1. LiBO2 (lithium metaborate) (Pmc21, No. 26): DFT-HSE06 magnetization M 0.00 μ_B/atom
2. AuCl2 (gold(I,III) chloride) (P-1, No. 2): r2SCAN+D4 magnetization M 0.00 μ_B/atom
3. CsScSn2S6 (P-31m, No. 162): DFT-PBE magnetization M 0.00 μ_B/atom
4. Sr4FeSnO8 (P4/mmm): DFT-r2SCAN (remark: the magnetic order is undecided) magnetization M 0.27 μ_B/atom
5. GdTe (gadolinium monotelluride) (Pm-3m, No. 221): DFT-PBE magnetization M 3.83 μ_B/atom
6. ZrOSe (P-6m2, No. 187): HSE06+D3 magnetization M 0.00 μ_B/atom
7. CuReO4 (C2): DFT-r2SCAN magnetization M 0.00 μ_B/atom
8. FeHfO3 (Cmcm, No. 63): DFT-r2SCAN magnetization M 0.00 μ_B/atom